DFT results

PBEsol predicts that orthorhombic BeCd₄S₂Se₃ in Imm2, orthorhombic has a calculated minimum vertical band gap of 0.855 eV.
PBEsol gives monoclinic CNV₄ in C2/m, monoclinic an atomic volume of 10.4 Å^3/atom.
r2SCAN gives rhombohedral intermetallic La₂NiZn in R3m, rhombohedral a density of 6.475 g/cc, an average nearest-neighbor distance of 2.772 angstrom, a cell length a of 4.371 angstrom, a unit-cell parameter c of 18.69 angstrom and an average nearest-neighbor distance at the 3-coordinate Zn site of 2.525 angstrom.
vdW-DF2 predicts that tetragonal INSn in P4/nmm, tetragonal (lattice fixed to that of CeNI) has a lowest ω_opt(Γ) (< 0 if imaginary) of -48.31 cm⁻¹.